Computed values

Formula	Space group	Theory	Paramagnet's gap by DMFT [eV]	Largest instantaneous local moment along one axis by DMFT [μB]	Paramagnet's largest lasting local moment along one axis by DMFT [μB]
Mn5C2	C2/c	r²SCAN+DMFT at 600 K with a fixed double counting, paramagnetic	0.0	2.58	1.64